Computed values

formula	space group	theory	shear modulus [GPa]	Young's modulus [GPa]
InRh₂Sb	Fm3̄m	r2SCAN	21	61
Y₃SiTe₂	C2/m	r²SCAN+rVV10	40	100
ZnPtBa₂C₆	P6̄m2	r²SCAN+rVV10	52	135
CuBS₂	Pca2₁	r²SCAN+rVV10	70	178
Mg₂LiTe₂I	Cmc2₁	r²SCAN+rVV10	10	26
tsumoite (BiTe)	-	r2SCAN	14	36
SnIr₂Sb₄Te	Pnnm	r2SCAN	65	162
MoSn₂Sr₄O₁₀	P2₁/c	r2SCAN	68	177
Li2NiCoO4	P-1	r²SCAN+U	87	217
InAg₂Sc	Fm3̄m	r2SCAN	29	78
ordered In₀.₂₅Ga₀.₇₅Sb₀.₇₅As₀.₂₅	Pmn2₁	r²SCAN+rVV10	33	82
Sr2CuGa2As3	P-6m2	r²SCAN+rVV10	44	107
Ta₂Hf₄K₃N₉	C2/m	r2SCAN	86	213
BiYO	P4/nmm	r²SCAN+rVV10	30	80
Zn8SnS8Cl4	P-42m	r²SCAN+rVV10	20	51
Pt₂W₂C	P6₃/mmc	r2SCAN	112	299